DFT results

r²SCAN run on InAgLa4 in P2_1/m finished: minimum lanthanum–silver bond distance d_min = 2.96 Å, minimum lanthanum–indium bond distance d_min = 3.34 Å
r2SCAN+rVV10 run on BiPb2LiTe4 in P2/m finished: minimum lithium–tellurium bond distance d_min = 3.02 Å, minimum bismuth–tellurium bond distance d_min = 3.12 Å, minimum lead–tellurium bond distance d_min = 3.18 Å
r²SCAN run on lithium potassium molybdate (KLiMoO4) in Cc finished: minimum molybdenum–oxygen bond distance d_min = 1.77 Å, minimum lithium–oxygen bond distance d_min = 1.90 Å, minimum potassium–oxygen bond distance d_min = 2.75 Å
r2SCAN+rVV10 run on Ca2SrSb2 in P-3m1 finished: minimum calcium–antimony bond distance d_min = 3.09 Å, minimum strontium–antimony bond distance d_min = 3.50 Å
r²SCAN run on Al2In2La3 in C2/m finished: distance between nearest aluminum atoms = 2.58 Å, minimum indium–aluminum bond distance d_min = 2.75 Å, minimum lanthanum–aluminum bond distance d_min = 3.27 Å
r²SCAN run on Zn2FeZr6 in P-62m finished: minimum zirconium–iron bond distance d_min = 2.57 Å, minimum zirconium–zinc bond distance d_min = 2.93 Å
r2SCAN+U run on RuCoAsO6 in P-31c finished: minimum arsenic–oxygen bond distance d_min = 1.84 Å, minimum ruthenium–oxygen bond distance d_min = 1.94 Å, minimum cobalt–oxygen bond distance d_min = 2.13 Å
r2SCAN+rVV10 run on Fr5I4Cl in Immm finished: minimum francium–chlorine bond distance d_min = 3.58 Å, minimum francium–iodine bond distance d_min = 3.86 Å
r²SCAN run on ThK2Ge2O6 in C2/m finished: minimum germanium–oxygen bond distance d_min = 1.76 Å, minimum thorium–oxygen bond distance d_min = 2.30 Å, minimum potassium–oxygen bond distance d_min = 2.81 Å
r2SCAN+rVV10 run on Na3Nd2TbSe6 in C2/m finished: minimum terbium–selenium bond distance d_min = 2.88 Å, minimum neodymium–selenium bond distance d_min = 2.95 Å, minimum sodium–selenium bond distance d_min = 3.00 Å
r2SCAN+rVV10 run on Al5AgTe8 in C2 finished: minimum aluminum–tellurium bond distance d_min = 2.57 Å, minimum silver–tellurium bond distance d_min = 2.75 Å
r2SCAN+rVV10 run on C16H26N2O7 in P1 finished: minimum hydrogen–oxygen bond distance d_min = 0.97 Å, minimum hydrogen–nitrogen bond distance d_min = 1.03 Å, minimum carbon–hydrogen bond distance d_min = 1.08 Å, minimum carbon–oxygen bond distance d_min = 1.22 Å, minimum carbon–nitrogen bond distance d_min = 1.34 Å